First-principles data

Bi<sub>2</sub>GeO<sub>5</sub> in Cmc2<sub>1</sub>, no. 36, neutral interstitial F atom, 32-atom supercell by PBE+D3(BJ) → net spin moment of the cell 1 μB, largest spin moment on one atom 0.296 μB